RPBE//r2SCAN+rVV10 gives the etch step (*Ge)2(*GeBr)GeBr + Cl(g) → (*Ge)2GeBrCl + *GeBr• (Cl• breaking the Ge-Ge dimer bond) on Ge(100)-(2×1) slab fully Br-capped at the dimers, one Br per dimer atom (1.28 nm² cell) (remark: not checked against measurements; without the halogen atom's spin-orbit coupling) an adsorption energy before reaction (negative if bound) of -0.32 eV, a reaction energy (from the separated reactants to the product) of -0.54 eV and a reaction energy (from the separated reactants to the product, at the best site found) of -0.67 eV.
rev-vdW-DF2//r2SCAN+rVV10 gives the reaction O-Si(OH)(OEt)2* + H2O → O-Si(OH)2(OEt)* + EtOH (co-reactant's ligand exchange; following O-H* + Si(OEt)4 → O-Si(OEt)3* + EtOH and then O-Si(OEt)3* + H2O → O-Si(OH)(OEt)2* + EtOH; the grafted Si is bonded to one O of the surface) on α-cristobalite SiO2(101) with 4.9 single silanols per nm² (1.63 nm² cell) (remark: not checked against measurements) an adsorption energy before reaction (negative if bound) of -0.75 eV, a reaction energy (from the separated reactants to the separated products) of 0.32 eV, a reaction energy (from the separated reactants to the separated products, at the best site found) of 0.13 eV, a reaction energy (from the separated reactants to the adsorbed products, before desorption) of -0.65 eV and a desorption energy of the gaseous product of 0.98 eV.
rev-vdW-DF2//r2SCAN+rVV10 gives the etch step Cl(g) → Cl (on its neighbour Si), with none of the surface's bonds parted (the first reaction of Cl• near the C-Si back bond of (*Si)2(*SiCl)CCl; C in place of the reacting Si atom) on Si(100)-(2×1) slab fully Cl-capped at the dimers, one Cl per dimer atom (1.18 nm² cell) (remark: not checked against measurements; without the halogen atom's spin-orbit coupling) an adsorption energy before reaction (negative if bound) of -0.48 eV.